First-principles data

K2PrNpO6 [Fm-3m, #225] | r²SCAN (remark: 4f levels left out) | energy of formation including the spin-orbit interaction: -2.825 eV/atom
F-43m AlP(100) on I4mm Pb2ZrTiO6(100) [perovskite (110)] | r2SCAN+rVV10 | work per unit area to separate the interface into two free surfaces: 1.90 J/m² | interfacial dipole: 2.21 eV
chromium diselenide [R3m, #160] | r2SCAN+rVV10 | rms atomic displacement of chromium per Cartesian direction at 0 K: 0.041 Å | rms atomic displacement of selenium per Cartesian direction at 0 K: 0.041 Å
RbMo(SO4)2 [P-3] | r2SCAN + SOC | orbital magnetic moment of molybdenum with spins along c: -0.065 Bohr magnetons | orbital moment of Mo for a-axis magnetisation: -0.070 Bohr magnetons
W3MoSe6S2 [P3m1, #156], holes | HSE06 + SOC | maximum PF/τ at 300 K: 4.9 ×10¹⁰ W/(m K² s) | maximum PF/τ at 600 K: 11 ×10¹⁰ W/(m K² s) | maximum PF/τ at 900 K: 20 ×10¹⁰ W/(m K² s)
ordered Hf0.5Ti0.5O2 [P2/c, #13], chromium replacing hafnium, in the growth that favours it most | r2SCAN with HSE06 band edges (remark: further charges may be stable) | defect formation energy at the valence band maximum (q = +2): -1.16 eV | defect formation energy at the valence band maximum (q = +1): 0.17 eV | defect formation energy at the valence band maximum (q = 0): 1.67 eV | defect formation energy at the valence band maximum (q = -1): 3.49 eV | defect formation energy at the valence band maximum (q = -2): 7.62 eV
La2IrPtIn4 [Amm2, #38] | r²SCAN | EFG Vzz (Ir): 20.8 ×10²¹ V/m² | EFG asymmetry (Ir): 0.64 | absolute value of eQV_zz/h at the iridium nucleus: 410 MHz | highest pure quadrupole resonance frequency of iridium: 219 MHz | EFG Vzz (Pt): 11.3 ×10²¹ V/m² | EFG asymmetry (Pt): 0.98
cubic spinel germanium nitride, silicon replacing nitrogen, in equilibrium with the phases into which the crystal would decompose | r2SCAN with HSE06 band edges | defect formation energy at the valence band maximum (q = +3): 2.70 eV
NaCoMnCl6 [C2/c] | r2SCAN+U shifted to the HSE06 gap | direct absorption onset at α = 10 μm⁻¹: 3.37 eV
MnAuAl2 [P4/mmm, #123] | r2SCAN + SOC | magnetocrystalline anisotropy energy per unit volume: 1.28 MJ/m³ | magnetic anisotropy energy (MAE): 0.48 meV per magnetic atom
C6H4Cu2N4S2 [P2_1/c, #14] | HSE06 + SOC | S (undoped, 900 K): 756 μV K⁻¹
In2GaF6 [C2/m] | r²SCAN | visible transmittance T_vis at a film thickness of 10 nm: 88 %
tantalum oxynitride [I4_1md, #109] | r²SCAN | rms atomic displacement of tantalum per Cartesian direction at 298 K: 0.058 Å | rms atomic displacement of oxygen per Cartesian direction at 298 K: 0.086 Å | rms atomic displacement of nitrogen per Cartesian direction at 298 K: 0.075 Å
lanthanum oxyselenide [P-3m1, #164], vanadium replacing lanthanum, in the growth that favours it most | r2SCAN with HSE06 band edges | defect formation energy at the valence band maximum (q = +2): -1.35 eV | defect formation energy at the valence band maximum (q = +1): -0.13 eV | defect formation energy at the valence band maximum (q = 0): 1.60 eV
Sr6Pt2Ag [P-31m, #162] | r²SCAN | EFG Vzz (Ag): -0.17 ×10²¹ V/m²
CrTeSe4 [P2/m, #10] | r2SCAN + SOC | Cr orbital moment for magnetization along [101]: 0.001 Bohr magnetons | orbital moment of Cr with magnetisation in the [1 0 −0.77] direction: -0.015 Bohr magnetons